| formula | symmetry | case | functional | result |
|---|---|---|---|---|
| Magnéli phase V5O9 | No. 2 | (10-2) surface | r2SCAN+rVV10 | work function φ 5.0 eV |
| Ca1 Se2 Zn1 | No. 31 | - | r2SCAN+rVV10 | net magnetization 0.0 μB per atom |
| YCoAl2 | Cmcm | - | r²SCAN | net magnetization 0.0 μB per atom |
| Ge3 Sc4 | No. 220 | - | r²SCAN | volume per atom 20 Å3/atom |
| In2 Pb2 Sc5 | No. 64 | - | r²SCAN | elastic shear modulus 27 GPa; tensile modulus 71 GPa |
| BaZnF4 | Cmc21 | - | r2SCAN+rVV10 | ρ 5.32 g/cm3; energy relative to the most stable decomposition products 6 meV atom⁻¹; cohesive energy of the solid 4.67 eV per atom |
| HfPtZn | Cmcm | - | r²SCAN | volume per atom 17 Å3/atom |
| ordered Ga0.75Al0.25P | No. 215 | - | r2SCANh | volume per atom 20 Å3/atom |